With ωB97X-D3(BJ), we obtain for gaseous AlMeCl⁺ (singlet, cation of: chloro(methyl)aluminium) a d(Al–C) of 1.901 angstrom, a d(Al–Cl) of 2.006 angstrom and a C–Al–Cl valence angle of 180 °.
Calculations on the product complex of the gas-phase reaction Al(CH3CH(CH3)O)(CH3)2 + Si(OH)(OSiH3)3 → Al(CH3CH(CH3)O)(CH3)(OH) + Si(CH3)(OSiH3)3 (singlet; second reactant: a molecular model of a lone silanol; surface modeled: silica) with ωB97X-D3(BJ) yield a d(Al–C) for the bond broken by the reaction of 3.43 angstrom, a Mayer bond order (MBO) of the Al–C bond cleaved during the reaction of 0.03, a d(Si–O) for the bond broken by the reaction of 3.83 angstrom, a Mayer bond order (MBO) of the Si–O bond cleaved during the reaction of 0.00, a separation of the aluminum and oxygen atoms between which the reaction forms a bond of 1.72 angstrom and a bond order (Mayer) of the Al–O bond formed on going from reactants to products of 1.24.
Calculations on the TS for the homogeneous vapor-phase exchange of ligands that converts Ir(CH₂CHCH₂)(CO)₃ and AlH₃ into IrH(CO)₃ and AlH₂(CH₂CHCH₂) (singlet-state reaction) with ωB97X-D3(BJ) yield a length of the forming Al–C bond of 2.61 angstrom and a Mayer bond order of the incipient Al···C bond of 0.31.
With ωB97X-D3(BJ), we obtain for the gas-phase ligand exchange Al(CH3CH(CH3)O)(CH3)2 + Si2H6 → AlH(CH3CH(CH3)O)(CH3) + CH3SiH2SiH3 an internuclear separation of the reacting Al–C bond in the first reactant of 1.95 angstrom, a Mayer's bond order for the reacting aluminum-carbon bond in the first-listed reactant of 1.08, a net charge on the Al atom in reactant 1 by Hirshfeld partitioning of 0.61 e, a separation between the Si and H atoms of the second reactant's reacting bond of 1.49 angstrom, a Mayer bond order of the reacting Si-H bond in the second reactant of 0.95 and a Si Hirshfeld charge (reaction site, second reactant) of 0.2 e.
Calculations on an intermediate of the gas-phase ligand exchange InCp + AlCl3 → InCl + AlCpCl2 (spin multiplicity 1, containing both the breaking and the forming bonds) with ωB97X-D3(BJ) yield a separation of the aluminum and carbon atoms between which the reaction forms a bond of 2.01 angstrom and a bond order (Mayer) of the Al–C bond formed on going from reactants to products of 1.07.
Calculations on gaseous Al(iPr-amd)(CH3)2 (iPr-amd: N,N'-diisopropylacetamidinate) with PBE0-D3(BJ) yield a center-to-ligand Al-C distance of 1.964 angstrom, a center-to-ligand Al-N distance of 1.94 angstrom, a central-atom Al partial charge, IAO scheme of 1.12 e and an atoms-in-molecules (AIM) charge of the central Al of 2.39 e.
Calculations on gaseous AlMe(SH)⁺ (singlet, cation of: methyl(sulfanyl)aluminium) with ωB97X-D3(BJ) yield a d(Al–C) of 1.903 angstrom, a d(Al–S) of 2.106 angstrom and a C–Al–S valence angle of 178 °.
Calculations on a pair of substitutional aluminum (replacing rhodium) and interstitial carbon atoms in Rh (Fm3̄m) (108-atom host supercell) with DFT (r2SCAN) yield a distance between the aluminum and carbon atoms in the most energetically favorable arrangement found of 3.36 angstrom.